Q: What does r2SCAN give for the (1 0 1) surface of Sr2BeSi2O7 [P-42_1m, No. 113]?
A: The γ_surf is 1.06 J/m2.